At the CCSD(T) at the basis limit level, the insertion of B(OH) into the H3Si–SiH3 bond shows an energy barrier of the insertion reaction of 74.84 kJ mol⁻¹, a ΔE_rxn of -168.29 kJ mol⁻¹ and a singlet-triplet energy difference of the attacking reactant of 299.75 kJ mol⁻¹.
At the OrbMol (a learned potential, on PBE0 structures) level, the insertion of Ge(OH)2 into the H3Sn–OH bond shows an energy barrier of the insertion reaction of 1.37 kJ mol⁻¹ and a ΔE_rxn of -92.31 kJ mol⁻¹.